Simulation summary

Crystal & System & Functional & Remark & Activation barrier from the separately adsorbed reactants [eV] \\
\hline
Langmuir–Hinshelwood step Rh(CH2CHCH2)3* + H* → Rh(CH2CHCH2)2* + CH3CHCH2* on the (211) surface of Rh precovered with 11.2 H per nm² & periodic surface cell of 1.78 square nanometres & RPBE//rev-vdW-DF2 & a lower path, on which other bonds change too, may exist; the barrier may be too low, as DFT didn't follow the whole path & 0.71 \\
the reaction Ru(cymene)(chd)* + O* → Ru(cymene)* + cyclo[CH(O)CH2CH2CHCHCH]* on Ru(10-11) & chd: 1,3-cyclohexadiene, cymene: p-cymene & RPBE//rev-vdW-DF2 & the path may rise further; a much lower path may exist; only an estimate, as no saddle converged & 1.31 \\
Langmuir–Hinshelwood step IrH(CO)4* + O* → IrH(CO)3* + CO2* on the (111) surface of Ir precovered with 7.4 O per nm² & periodic surface cell of 1.61 square nanometres & r²SCAN+rVV10//rev-vdW-DF2 & the same calculation in rev-vdW-DF2 missed its lab check on clean surfaces' barriers; an adsorbed state may be short-lived; the barrier may be too low, as DFT didn't follow the whole path; DFT didn't follow the whole path; an earlier saddle may be higher & 0.63 \\
the reaction ZrCp2Cl* + Al(CH3)3Cl* → Zr(CH3)Cp2Cl* + Al(CH3)2Cl* on Al-terminated D023-ZrAl3(110) & - & RPBE//rev-vdW-DF2 & a lower minimum lies just before the saddle; only an estimate, as no saddle converged & 1.09 \\
Langmuir–Hinshelwood step Si2H6* + F* → SiH3SiH2* + HF* on the (110) surface of Mo precovered with 7.1 F per nm² & periodic surface cell of 1.12 square nanometres & RPBE//rev-vdW-DF2 & the layer rearranges into a higher form than its reference, and a lower one may exist; an adsorbate has partly split; an adsorbed state may be short-lived; it may split as it lands; the barrier may be far too high, as the path may not begin at the reactant's lowest pose & 2.47 \\
elementary step HfI2* + H* → HfI* + HI* on Hf/N-terminated HfN(100) & - & RPBE//rev-vdW-DF2 & freeing the products takes more than this barrier; a reactant or product has no intact minimum & 3.05 \\